At the r2SCAN+rVV10 level, the (20-1) surface of Tb5BiTe5 (C2/m) shows a surface formation energy of 0.6 J/m^2.
At the DFT-r2SCAN level, the (112) face of tetragonal Ta5 W2 (I4/mmm) shows a surface formation energy of 3.0 J/m^2.
At the r2SCAN+U level, the (112) face of triclinic In1 Mo1 O3 (P-1) shows a surface formation energy of 0.9 J/m^2.
According to DFT-r2SCAN, the (11-26) surface of HfZrTaW3 (R3m) has a surface formation energy of 3.1 J/m^2.
At the r2SCAN+rVV10 level, the (11-1) surface of Y5Te8 (C2/m) shows a surface formation energy of 0.5 J/m^2.
At the DFT-r2SCAN level, the (103) face of tetragonal Ag1 Cd1 Cu1 S4 Si1 (I-4) shows a surface formation energy of 0.5 J/m^2.
At the r2SCAN+rVV10 level, the (011) face of orthorhombic B1 K1 Li2 O3 (Pnma) shows a surface formation energy of 0.6 J/m^2.
At the DFT-r2SCAN level, the (103) face of tetragonal Cu1 Zr2 (I4/mmm) shows a surface formation energy of 1.7 J/m^2.
At the r2SCAN+rVV10 level, the (40-1) face of monoclinic Na1 Te2 Tl3 (C2/m) shows a surface formation energy of 0.3 J/m^2.
At the DFT-r2SCAN level, the (012) face of orthorhombic As1 S2 Y4 (Cmcm) shows a surface formation energy of 0.9 J/m^2.
At the DFT-r2SCAN level, the (101) face of tetragonal Co1 Ge4 Tc1 (I4/mcm) (NSP calculation) (remark: perhaps lowered by a distortion) shows a surface formation energy of 0.8 J/m^2.
According to DFT-r2SCAN, the (201) face of monoclinic S4 Sc4 Se1 (C2/m) has a surface formation energy of 0.5 J/m^2.
According to r2SCAN+rVV10, the (101) face of orthorhombic Bi1 In1 Se1 (Pnma) has a surface formation energy of 0.5 J/m^2.
According to DFT-r2SCAN, the (100) face of tetragonal Rh1 Zr3 (I-42m) has a surface formation energy of 1.7 J/m^2.
At the DFT-r2SCAN level, the (10-12) face of hexagonal O2 Rb1 Sc1 (P63/mmc) shows a surface formation energy of 0.7 J/m^2.
According to DFT-r2SCAN, the (110) face of monoclinic O11 Sr4 V4 (C2) (remark: may be polar) has a surface formation energy of 1.1 J/m^2.
According to DFT-r2SCAN, the (10-11) face of hexagonal N1 Ti2 Zn1 (P63/mmc) has a surface formation energy of 2.0 J/m^2.
At the DFT-r2SCAN level, the (101) face of tetragonal Ca2 F8 La1 Na1 (I4/mmm) shows a surface formation energy of 0.6 J/m^2.
At the r2SCAN+rVV10 level, the (01-12) surface of Zn3In2S6 (R3) shows a surface formation energy of 0.7 J/m^2.
At the r2SCAN+rVV10 level, the (102) face of triclinic Nb6 O29 Sr14 (P1) (remark: perhaps lowered by a distortion) shows a surface formation energy of 1.0 J/m^2.
At the r2SCAN+rVV10 level, the (010) face of orthorhombic Ba1 In2 Ir1 (Cmcm) shows a surface formation energy of 0.8 J/m^2.
According to DFT-r2SCAN, the (310) face of monoclinic Hf1 O1 Zr4 (C2/c) has a surface formation energy of 2.0 J/m^2.
At the DFT-r2SCAN level, the (110) surface of NiTeO3 (Pnma) shows a surface formation energy of 0.6 J/m^2.
According to DFT-r2SCAN, the (112) surface of MoPd7 (I4/mmm) has a surface formation energy of 1.9 J/m^2.